Calculated properties

## Bi1 Ca2 O5 Zn1 in Cmc2$_1$
DFT-r2SCAN results
mean Bader charge on calcium atoms: 1.58 e
mean Bader charge on bismuth atoms: 2.06 e
mean Bader charge on zinc atoms: 1.27 e
mean Bader charge on oxygen atoms: -1.30 e

## Cu1 Gd1 Pb1 in P6$_3$/mmc
DFT-r2SCAN results
absolute value of eQV_zz/h at the copper nucleus: 16.8 MHz
highest nuclear quadrupole resonance frequency of copper: 8.38 MHz
zz component of the Pb electric-field-gradient tensor in its principal axis system: 7.29 ×10²¹ V/m²
asymmetry parameter of the electric field gradient at Pb: 0.06

## Ti4Nb2Mo in P-1
DFT-r2SCAN results
λ at the reflectance dip: 450 nm
minimum reflectance of the dip: 51 %

## La8PtGa2 in C2/m
DFT-r2SCAN results
zz component of the Ga electric-field-gradient tensor in its principal axis system: -2.67 ×10²¹ V/m²
asymmetry parameter of the electric field gradient at Ga: 0.92
absolute value of eQV_zz/h at the gallium nucleus: 11.1 MHz
highest nuclear quadrupole resonance frequency of gallium: 6.26 MHz

## Br3 In1 Rb2 in C2/c
r²SCAN+rVV10 results
absolute value of eQV_zz/h at the indium nucleus: 126 MHz
highest nuclear quadrupole resonance frequency of indium: 21.0 MHz

## Cd1 I6 Tl4 in P4/mnc
DFT-r2SCAN results
r2SCAN band gap without spin-orbit coupling: 2.37 eV
observed: band gap 2.8 eV (direct)

## Ca2 Pd1 in Pnma
DFT-r2SCAN results
unscreened Drude plasma energy: 3.09 eV
lowest plasmon energy: 9.15 eV
quasi-static Q$_{LSPR}$ (−ε$_1$/ε$_2$) at 633 nm: 1.1
opaque-surface solar absorptance α$_{sol}$: 38 %
visible light transmittance of a 10 nm film: 48 %
hyperbolic window width: 0.00 eV

## RbCuCl3 in C2/c
DFT-r2SCAN results
minimum copper–chlorine bond distance d$_{min}$: 2.28 angstrom
minimum rubidium–chlorine bond distance d$_{min}$: 3.35 angstrom

## Ba1 Ru4 Sb12 in Im$\bar{3}$
DFT-r2SCAN results
elastic constant C$_{11}$: 199 GPa
elastic constant C$_{12}$: 50.3 GPa
elastic constant C$_{44}$: 47.7 GPa

## VGa in P4/mmm
DFT-r2SCAN results
zz component of the V electric-field-gradient tensor in its principal axis system: 1.91 ×10²¹ V/m²
asymmetry parameter of the electric field gradient at V: 0.00
absolute value of eQV_zz/h at the vanadium nucleus: 2.40 MHz
highest nuclear quadrupole resonance frequency of vanadium: 0.514 MHz
zz component of the Ga electric-field-gradient tensor in its principal axis system: -6.87 ×10²¹ V/m²
asymmetry parameter of the electric field gradient at Ga: 0.00

## C$_6$H$_4$Ag$_2$N$_4$ in P2$_1$/c
DFT-HSE06 results
calculated minimum vertical gap between the valence and conduction bands: 3.43 eV
calculated band gap in the presence of spin-orbit coupling: 3.40 eV

## Cu5 In1 Zn4 in P4/mmm
DFT-r2SCAN results
formation energy: -0.07 eV/atom

## Ce1 In1 Pt4 in F$\bar{4}$3m
DFT-r2SCAN results
CIE L*: 79
CIE a*: 1
CIELAB b* (+ yellow, − blue): -2
colour coordinate C* (CIELAB): 2

## SrPbI4 in P2/m
r²SCAN+rVV10 results
CB effective mass m$_n$* within the layers: 0.41 m0
n-type DOS effective mass: 1.2 m0
effective density of states in the conduction band at 300 K: 3.4e+19 cm⁻³
energy separation between the two lowest conduction bands: 0.53 eV
effective mass of holes: 1.2 m0
hole effective mass parallel to the layers: 1.1 m0

## lutetium sesquitelluride (Lu$_2$Te$_3$) in Fddd
r²SCAN+rVV10 shifted to the HSE06 gap results
n$_a$(589 nm): 3.57
refractive index at 589 nm for light polarized along b: 3.50
index of refraction along c at a wavelength of 589 nm: 3.52

## Mg2Cu5Zn5 in Pmmm
DFT-r2SCAN results
volume: 14.5 Å³ per atom